Simulation summary

Within DFT (PBEsol), K replacing La (KLa) (14-fold site) in La₄YCu₅ intermetallic (P4/mmm) (12.5% K) is found to have a density of electronic states g(E) within roughly 0.4 eV on either side of the Fermi level of 0.935 states/eV per atom. Within hybrid DFT (HSE06), neutral antisite Sc on the Ir sublattice (ScIr) in Sc₂IrCu intermetallic (Fm3̄m) (32-atom cell) is found to have a density of electronic states g(E) within roughly 0.4 eV on either side of the Fermi level of 0.450 states/eV per atom. Sn replacing vanadium (Sn(V)) in vanadium tungsten tantalum carbide (VWTaC₃) (P3m1) (1 in 4) was studied in DFT (LDA), where its density of electronic states g(E) within roughly 0.4 eV on either side of the Fermi level equals 0.461 states/eV per atom. A neutral N interstitial in HfCo2NiSi5 (P3m1) (36-atom cell) was studied in hybrid DFT (HSE06), where its density of electronic states g(E) within roughly 0.4 eV on either side of the Fermi level equals 0.287 states/eV per atom. A neutral Sr vacancy defect (VSr) in Sr₂Zn₃Ga₅ intermetallic (P4̄m2) (30-atom cell) was studied in DFT (LDA), where its density of electronic states g(E) within roughly 0.4 eV on either side of the Fermi level equals 0.365 states/eV per atom. Y substituting for La (site 1 of 2) in La6Sb5Se (C2/m) (1 in 18) was studied in DFT (LDA), where its density of electronic states g(E) within roughly 0.4 eV on either side of the Fermi level equals 0.244 states/eV per atom. Within DFT (r2SCAN), Ta3VFe4P4 (Pm) is found to have a density of electronic states g(E) within roughly 0.4 eV on either side of the Fermi level of 0.454 states/eV per atom and a mixing energy relative to VFeP and TaFeP in the Pnma structure of 4.452 meV/atom. Within TM, neutral antisite Pt on the Ge sublattice (PtGe) in zirconium platinum germanide (Zr₆PtGe₂) (P31m) (27-atom cell) is found to have a density of electronic states g(E) within roughly 0.4 eV on either side of the Fermi level of 0.991 states/eV per atom. Within DFT (PBEsol), Ru₃Pt₂NiAl₂ intermetallic (P4/mmm) is found to have a density of electronic states g(E) within roughly 0.4 eV on either side of the Fermi level of 0.901 states/eV per atom. Neutral antisite Cu on the Pd sublattice (CuPd) (12-fold site) in palladium copper arsenide (Pd₅CuAs) (P4/mmm) (28-atom cell) was studied in r2SCAN+SOC, where its density of electronic states g(E) within roughly 0.4 eV on either side of the Fermi level equals 0.502 states/eV per atom. Within hybrid DFT (HSE06), Sb replacing Se (SbSe) (site 3 of 3) in Nb₂W₂S₅Se₃ (P1) (1 in 6) is found to have a density of electronic states g(E) within roughly 0.4 eV on either side of the Fermi level of 0.425 states/eV per atom. Within hybrid DFT (HSE06), a neutral Cu interstitial in Ba2CuAuO4 (P4/mmm) (32-atom cell) is found to have a density of electronic states g(E) within roughly 0.4 eV on either side of the Fermi level of 0.201 states/eV per atom, a spin polarization near the Fermi level of 17.71 % and a largest on-site spin moment of 0.666 Bohr magnetons.